| compound | symmetry | case | method | remark | volume [Å³ per atom] |
|---|---|---|---|---|---|
| ordered AlSb0.75As0.25 | R-3m, #166 | 4.5 GPa | DFT (PBEsol) | - | 21 |
| KCaI2Br | Cmcm, #63 | - | r2SCAN meta-GGA | - | 38 |
| Ta5MoN6 | Imm2, #44 | - | LAK | - | 12 |
| ordered In0.25Ga0.75As | Pm, #6 | - | DFT (PBEsol) | - | 24 |
| zinc-blende SiGe | F-43m | +1.2% biaxial strain in the (111) plane | WC | - | 22 |
| BaPt2Cu4 | I4/mmm | - | MACE-MPA-0 (machine-learned potential) | - | 17 |
| MgIn3 | Fmmm | - | HSE12s | - | 25 |
| TiIrRhCu | Pmmm, #47 | - | r2SCAN meta-GGA | - | 14 |
| copper germanide (Cu3Ge) | Pm-3m, #221 | - | optB88-vdW | - | 13 |
| Cd2Ge2AsP3 | C2 | -2% uniaxial strain along [100] | SG4 | - | 23 |
| Cs3RbPd2Te2Se2 | P1, #1 | - | PET-OMAD-S+D3(BJ) (machine-learned potential) | - | 31 |
| Hg4CdSe2Te3 | Imm2 | - | DFT (PBEsol) | - | 32 |
| CsBrCl | C2/m, #12 | - | HSE06 hybrid DFT | - | 44 |
| Ge3Si6C | R3m, #160 | - | DFT (PBEsol) | - | 19 |
| Ti8LiPtCu2 | C2/m, #12 | - | r2SCAN meta-GGA | - | 16 |
| Ta8Co3Si | P422, #89 | - | r2SCAN meta-GGA | - | 16 |
| SrCaCl2Br2 | P-1, #2 | - | DFT (PBEsol) | - | 30 |
| V2Al3 | C2/m, #12 | - | HSE06 hybrid DFT | - | 14 |
| RbCl2 | C2/m | - | DFT (PBEsol) | - | 35 |
| Ba2AuIn3 | Cm, #8 | (001) biaxial strain, ε = -1.5% | HSE06 hybrid DFT | - | 31 |
| Hf3VC2Si2 | P3m1, #156 | - | r2SCAN+rVV10 | - | 14 |
| NiPtAl2 | P4/mmm, #123 | - | SevenNet-l3i5 (machine-learned potential) | doubtful: it relaxed to a cell whose proportions differ from the given one's by over 8% | 13 |
| Mn3CuN | P-4m2 | - | DFT (PBEsol) | - | 11 |
| PtRh | R-3m, #166 | - | HSE06 hybrid DFT | - | 14 |